Simulation summary

SbBiSeTe2, sheet, two layers, turned 180°, Te over Se | PBEsol+D3 | calculated min. direct gap: 0.468 eV
MnFeC$_{2}$O$_{6}$ (No. 148), 1 + 1 superlattice | WC (remark: not the ground state; doubtful: it includes the strain energy of another functional's geometry) | formation energy from the elements: -1.3 eV atom⁻¹
RuPtNi$_{2}$Ge$_{4}$ (No. 6) | PBEsol | average volume per atom: 14 Å³ per atom
CoNiCu$_{2}$ (No. 10), 1 + 1 superlattice | MACE-MPA-0 (machine-learned potential) | formation energy from the elements: 0.0 eV atom⁻¹